First-principles data

r2SCAN+rVV10 predicts that Gd-doped antipolar orthorhombic Pbca ZrO2 with 12.5% Gd on the cation sites and 3.12% charge-compensating O vacancies on the O sites (polar-phase (001) in-plane lattice, ε∥ = -2%, this phase in its lowest-energy epitaxial orientation, single quasirandom Zr28Gd4O62 supercell) has a mean Bader charge of Gd of 2.20 e, a mean Bader charge of Zr of 2.68 e and a mean Bader charge of O of -1.35 e.
r2SCAN+rVV10 predicts that Gd-doped antipolar orthorhombic Pbca Hf0.75Zr0.25O2 with 12.5% Gd on the cation sites and 3.12% charge-compensating O vacancies on the O sites (σ = 0, single SQS configuration, Hf21Zr7Gd4O62) has a mean Bader charge of Gd of 2.21 e, a mean Bader charge of Hf of 2.72 e, a mean Bader charge of Zr of 2.68 e and a mean Bader charge of O of -1.37 e.
r2SCAN+rVV10 predicts that Gd-doped orthorhombic Pbcn Hf0.75Zr0.25O2 with 6.25% of cation sites doped and charge-compensating O vacancies on 1.56% of O sites (σ = 0, single SQS configuration, Hf23Zr7Gd2O63) has a mean Bader charge of Gd of 2.21 e, a mean Bader charge of Hf of 2.73 e, a mean Bader charge of Zr of 2.70 e and a mean Bader charge of O of -1.37 e.
r2SCAN+rVV10 predicts that P42/nmc tetragonal HfO2, Gd on 12.5% of cation sites, compensating O vacancies on 3.12% of O sites (polar-phase (111) in-plane lattice, ε∥ = 0%, this phase in its lowest-energy epitaxial orientation, single quasirandom Hf28Gd4O62 supercell) (remark: the tetragonal cell is distorted, and is tetragonal only on average) has a mean Bader charge of Gd of 2.22 e, a mean Bader charge of Hf of 2.73 e and a mean Bader charge of O of -1.38 e.